First-principles data

compound  symmetry  theory  result
orthorhombic Pt2Ru3V3  Pmmm, No. 47  r2SCAN meta-GGA  C11 403 GPa; C12 189 GPa; C13 177 GPa; C22 388 GPa; C23 196 GPa; C33 378 GPa
orthorhombic Li6NBr3  Ibca, No. 73  r2SCAN meta-GGA  C11 38.8 GPa; C12 18.4 GPa; C13 18.5 GPa; C22 40.0 GPa; C23 18.6 GPa; C33 40.2 GPa
triclinic FeS2O6  P-1, No. 2  r²SCAN+U  C44 15.8 GPa; C55 13.6 GPa; C66 13.3 GPa; C14 0.4 GPa; C15 6.9 GPa; C16 1.9 GPa
Sr2As6O11  P1  r2SCAN meta-GGA  C11 104 GPa; C12 30.2 GPa; C13 24.9 GPa; C22 61.5 GPa; C23 16.5 GPa; C33 47.2 GPa
monoclinic C9H12N4O  P2_1, No. 4  r²SCAN+rVV10  C44 6.1 GPa; C55 10.4 GPa; C66 6.7 GPa; C15 -5.2 GPa; C25 -2.2 GPa; C35 -1.5 GPa
rhombohedral Mo2Sb2O11  R-3m, No. 166  r²SCAN+rVV10  C11 170 GPa; C12 78.6 GPa; C13 28.8 GPa; C33 38.7 GPa; C44 23.6 GPa; C14 -2.7 GPa
MgSO3  R-3  r2SCAN meta-GGA  C11 130 GPa; C12 53.9 GPa; C13 51.2 GPa; C33 135 GPa; C44 48.0 GPa; C14 -16.8 GPa
monoclinic PdPbLi4O6  C2, No. 5  r2SCAN meta-GGA  C44 35.5 GPa; C55 40.3 GPa; C66 52.0 GPa; C15 8.8 GPa; C25 -25.2 GPa; C35 -8.5 GPa
Sr2ZrNbO6  P4/mmm  r2SCAN meta-GGA  C11 357 GPa; C12 86.7 GPa; C13 88.2 GPa; C33 339 GPa; C44 70.3 GPa; C66 70.6 GPa
monoclinic TaTi2YO8  C2/m, No. 12  r2SCAN meta-GGA  C44 128 GPa; C55 55.7 GPa; C66 45.7 GPa; C15 37.2 GPa; C25 -25.1 GPa; C35 8.8 GPa
orthorhombic Rh5Fe  Cmmm, No. 65  r2SCAN meta-GGA  C44 171 GPa; C55 171 GPa; C66 175 GPa
cubic ZnRhCoHf  F-43m, No. 216  r2SCAN meta-GGA  C11 222 GPa; C12 139 GPa; C44 90.1 GPa
orthorhombic AuRh2La2  Cmmm, No. 65  r2SCAN meta-GGA  C44 6.3 GPa; C55 24.9 GPa; C66 9.8 GPa
CaFeO2Cl  C2/m  r²SCAN+U  C11 137 GPa; C12 69.9 GPa; C13 44.0 GPa; C22 133 GPa; C23 51.9 GPa; C33 86.0 GPa
triclinic C32H30Cu2N6O6  P-1, No. 2  r²SCAN+rVV10  C45 2.0 GPa; C46 4.1 GPa; C56 1.6 GPa
monoclinic Ta2SrO6  C2/m, No. 12  r2SCAN meta-GGA  C11 153 GPa; C12 80.4 GPa; C13 73.1 GPa; C22 265 GPa; C23 50.5 GPa; C33 136 GPa